Q: What does r2SCAN-D4//ωB97X-D3(BJ) give for the gas-phase dissociative ionization e⁻ + CH3C≡CH → CH2C≡CH⁺ + H + 2 e⁻ (parent molecule: propyne)?
A: The 0 K thermochemical threshold energy is 12.40 eV.

Task: estimate the B2GP-PLYP-D3(BJ)//ωB97X-D3(BJ) result for the gas-phase dissociative ionization e⁻ + SeH(vinyl) → Se(vinyl)⁺ (rearranged) + H + 2 e⁻ (remark: not checked against measurements; a ground state's spin is unsure).
Answer: 0 K thermochemical threshold energy 11.46 eV

Task: estimate the LAK on r2SCAN geometries result for an O atom (bonded to 1 In, 2 Ga and 1 Zn; 2.62 Å from the defect) at an O vacancy holding two H (charge +2; as one H on metal and a hydroxyl; the missing O was bonded to 2 In, 1 Ga and 1 Zn; nearest metals Zn at 2.0 Å, Ga at 2.1 Å, In at 2.5 Å, In at 2.9 Å and Ga at 3.2 Å) in amorphous phase of In-Ga-Zn-O with 1:2:1 cation stoichiometry (remark: such values missed their lab check; a learned potential made the glass).
Answer: electric quadrupole coupling constant C_Q of the O-17 nucleus 2.83 MHz

Q: What does B2GP-PLYP-D3(BJ)//ωB97X-D3(BJ) give for gaseous NiCl2(cod) (name: dichloro(1,5-cyclooctadiene)nickel) (remark: not checked against measurements; the double hybrid and the other functionals disagree)?
A: The anion vertical detachment energy is 3.31 eV.

Q: What does r²SCAN give for a nearest-neighbor B_C–P_Si pair in 4H-carborundum (space group P6_3mc) (4H polytype, charge 0, on the C site with 4 Si at 1.89 Å and the Si site with 4 C at 1.88 to 1.89 Å, atom: B with 1 P at 1.85 Å and 3 Si at 1.94 Å, part of the defect)?
A: The net Bader charge on B in the ground state is -1.58 e.

Task: estimate the rev-vdW-DF2//r2SCAN+rVV10 result for an inhibitor layer of butylamine (bound by BuNH2 → C4H11N*) on a-Si3N4 surface bearing 4.3 NH2 groups and 4.3 NH groups per nm² (1.16 nm² cell) (remark: r2SCAN+rVV10 missed its lab check on layers' densities and losses; one patch of a glass that a learned potential made; sensitive to the site; the slab has a lower form).
Answer: reaction energy per added molecule from 0 to 0.9 per nm² -0.95 eV

Task: estimate the LAK result for RhSn2 (space group Cmce) (r2SCAN structure, axes b < c < a).
Answer: ρλ along the a axis at constant λ 83.0 ×10⁻¹⁶ Ω m², ρλ along the b axis at constant λ 16.6 ×10⁻¹⁶ Ω m², (ρ₀λ)_c, constant mean free path 16.6 ×10⁻¹⁶ Ω m² and ratio λ/⟨σ⟩ of mean free path to direction-averaged conductivity (constant λ) 22.7 ×10⁻¹⁶ Ω m²

Q: What does r²SCAN give for a Ga atom (bonded to 4 O; 3.00 Å from the defect) at an O vacancy (charge +2; the missing O was bonded to 3 Ga; nearest metals Ga at 1.9 Å, Ga at 2.1 Å, Ga at 2.3 Å, Ga at 3.0 Å and Ga at 3.1 Å) in amorphous form of Ga2O3 (remark: such values missed their lab check; a learned potential made the glass; includes a lasting rearrangement of the glass)?
A: The ⁷¹Ga quadrupole coupling C_Q (eQV_zz/h) is -20.1 MHz and the quadrupolar asymmetry parameter ηQ is 0.55.

Task: estimate the r2SCAN on HSE06 geometries result for Mn_Ga in indium gallium zinc oxide (space group P2/m) (Ga and Zn ordered in rows, charge +2, spin 1, about Cs symmetry, nucleus: Mn with 5 O at 1.67 to 2.09 Å, part of the defect and with the most spin) (remark: transition-metal guests' couplings missed their lab check; the orbital term is left out, and may be large).
Answer: A_iso(⁵⁵Mn) -96.1 MHz and dipolar part T of the ⁵⁵Mn hyperfine interaction (A∥ = a_iso + 2T) 47.7 MHz

Task: estimate the HSE result for Cu_Ti in tetragonal strontium titanium oxide (charge -2, spin 1/2, about C1 symmetry, nucleus: Cu with 6 O at 1.98 to 2.11 Å, part of the defect and with the most spin) (remark: some of the distortion may be the host's own).
Answer: atomic spin population (Voronoi partitioning) 0.791 electrons, spin-up minus spin-down s occupation in the atom's PAW sphere 0.008 electrons, Np↑ − Np↓ in the atom's PAW sphere -0.001 electrons and d-projected spin magnetization within the atom's PAW sphere 0.792 electrons

Q: What does ωB97M-V without VV10//ωB97X-D3(BJ) give for gaseous Bi(NMe2)2 (name: bis(dimethylamido)bismuth)?
A: The electric dipole moment is 0.91 D.

Task: estimate the scalar-relativistic r2SCAN result for an isolated pair of neutral Be and Si atoms (lowest electronic state found, spin-unrestricted).
Answer: ⟨S²⟩ at 0.6 Å 0.00, ⟨S²⟩ at 0.7 Å 0.00, ⟨S²⟩ at 0.8 Å 0.00, ⟨S²⟩ at 0.9 Å 0.00, ⟨S²⟩ at 1 Å 0.00 and ⟨S²⟩ at 1.1 Å 0.00